Calculated properties

Q: What does r²SCAN+rVV10 give for BeAu<sub>2</sub>O<sub>4</sub> (P4/nmm)?
A: The volumetric mass density is 9.18 g/cc, the energy above the convex hull of competing phases is -12 meV per atom and the cohesion energy is 4.27 eV atom⁻¹.

Task: estimate the r²SCAN+rVV10 result for Ta<sub>7</sub>Te<sub>4</sub>Se<sub>9</sub> (P1).
Answer: volumetric mass density 9.08 g/cc, energy above the convex hull of competing phases 15 meV per atom, cohesion energy 5.39 eV atom⁻¹ and total density of states (TDOS) at E<sub>F</sub> 0.24 per eV per atom

Q: What does r2SCAN give for wolframite-type GaTaO<sub>4</sub>?
A: The volumetric mass density is 8.19 g/cc, the energy above the convex hull of competing phases is -17 meV per atom and the cohesion energy is 6.34 eV atom⁻¹.

Task: estimate the r²SCAN+rVV10 result for VTe<sub>3</sub> (Cmcm).
Answer: volumetric mass density 7.14 g/cc, energy above the convex hull of competing phases 162 meV per atom, cohesion energy 3.36 eV atom⁻¹ and total density of states (TDOS) at E<sub>F</sub> 0.38 per eV per atom

Task: estimate the r2SCAN result for PdAu<sub>6</sub>In (I4/mmm).
Answer: volumetric mass density 16.63 g/cc, energy above the convex hull of competing phases -2 meV per atom, cohesion energy 3.54 eV atom⁻¹ and total density of states (TDOS) at E<sub>F</sub> 0.28 per eV per atom

Task: estimate the r2SCAN result for Ca<sub>3</sub>Al<sub>2</sub>Hf<sub>2</sub>SiO<sub>12</sub> (I4<sub>1</sub>/acd).
Answer: volumetric mass density 5.20 g/cc, energy above the convex hull of competing phases -15 meV per atom and cohesion energy 6.75 eV atom⁻¹

Q: What does r2SCAN give for LiPr2Ni2 (Immm)?
A: The volumetric mass density is 6.41 g/cc, the energy above the convex hull of competing phases is 57 meV per atom and the total density of states (TDOS) at E<sub>F</sub> is 0.72 per eV per atom.

Q: What does r2SCAN give for Si<sub>2</sub>SeS<sub>3</sub> (P2<sub>1</sub>/c)?
A: The volumetric mass density is 2.38 g/cc, the energy above the convex hull of competing phases is -1 meV per atom and the cohesion energy is 4.16 eV atom⁻¹.